r2SCAN meta-GGA predicts that monoclinic ScPt2Si3 (space group C2/m) has a ρλ along the worst axis of 53.7 ×10⁻¹⁶ Ω m².
r2SCAN meta-GGA predicts that orthorhombic Ag3Zn5 (space group Cmmm) has a ρλ along the worst axis of 9.67 ×10⁻¹⁶ Ω m².
r2SCAN meta-GGA predicts that monoclinic K2NaPaO4 (space group P2/m) has an average Bader volume of K of 19.1 Å3, an average Bader volume of Na of 8.5 Å3, an average Bader volume of Pa of 16.4 Å3 and an average Bader volume of O of 17.0 Å3.
r2SCAN+rVV10 gives monoclinic C12H10Cl2N4Zn (space group C2/c) an electron density-of-states effective mass of 7.3 m0, an effective density of states in the conduction band at room temperature of 5e+20 cm⁻³, an E_CB2 − E_CB1 of 0.00 eV, an effective hole mass of 5.2 m0, a density of states effective mass of holes of 9.2 m0 and an effective density of states in the valence band at room temperature of 7e+20 cm⁻³.
r2SCAN meta-GGA predicts that trigonal Hf4Zn2CN (space group P-3m1) has an incompressibility of 143 GPa.
r2SCAN meta-GGA predicts that orthorhombic Cu3Zn2Al (space group Cmmm) has an atomic volume of 12.6 Å³/atom.
r2SCAN meta-GGA predicts that FeB-type YbCu has a real part of the relative permittivity at 633 nm of -13 and an imaginary permittivity ε″ at 633 nm of 16.
r2SCAN meta-GGA predicts that trigonal GdMg2MnH8 (space group P-3m1) has an average Bader volume of Gd of 16.9 Å3, an average Bader volume of Mg of 5.3 Å3, an average Bader volume of Mn of 11.5 Å3 and an average Bader volume of H of 8.0 Å3.
r2SCAN shifted to the HSE06 gap predicts that cubic Ce3ThO8 (space group Pm-3m) has a n(0) of 2.32, an electronic dielectric constant of 5.38, a real part of the complex refractive index at 589 nm of 2.44, a V_d of 14, a direct absorption onset at α = 1 μm⁻¹ of 3.64 eV and a calculated absorption onset energy minus bandgap of 0.34 eV.
r2SCAN meta-GGA predicts that hexagonal Hf6Si2P (space group P-62m) has a hafnium 5d occupation number per atom of 3.2, an E_F-referenced center of mass of the occupied Hf 5d partial DOS of -2.19 eV, a silicon 3p occupation number per atom of 3.0, an E_F-referenced center of mass of the occupied Si 3p partial DOS of -3.13 eV, a phosphorus 3p occupation number per atom of 3.6 and an E_F-referenced center of mass of the occupied P 3p partial DOS of -4.79 eV.
r2SCAN meta-GGA gives tetragonal NiAgZn6 (space group P4/mmm) a DOS at the Fermi level of 0.24 per eV per atom.
r2SCAN+rVV10 predicts that tetragonal BaAgAs (space group I41md) has an arsenic 4p occupation number per atom of 4.6 and an arsenic 4p band centre (filled states only, valence band top at zero) of -1.91 eV.
r2SCAN meta-GGA gives monoclinic ordered Ge0.4375Si0.5625 (space group Pm) a modulus of elasticity in shear of 63.8 GPa, an E of 153 GPa, a Poisson's ratio σ of 0.20, a calculated density of 3.73 g/cm³, a B of 86.0 GPa and a universal elastic anisotropy (A_U) of 0.26.
r2SCAN meta-GGA gives triclinic Pd3Pt2Au2 (space group P-1) an average Bader volume of Pd of 14.6 Å3, an average Bader volume of Pt of 16.7 Å3 and an average Bader volume of Au of 16.5 Å3.
r2SCAN+rVV10 gives orthorhombic LiTeI4 (space group Cccm) a real part of the relative permittivity at 633 nm of 0.17 and an imaginary permittivity ε″ at 633 nm of 3.3.
r2SCAN meta-GGA gives Sb-121 Mossbauer data on tetragonal Ga2SbS4 (space group P4/nnc) an isomeric shift of Sb referred to InSb of -6.84 mm/s, a nuclear quadrupole coupling constant of antimony of 17.48 mm/s, an electric field gradient (EFG) V_zz at antimony nuclei of -39.9 ×10²¹ V/m² and an electric field gradient asymmetry η at the antimony nucleus of 0.00.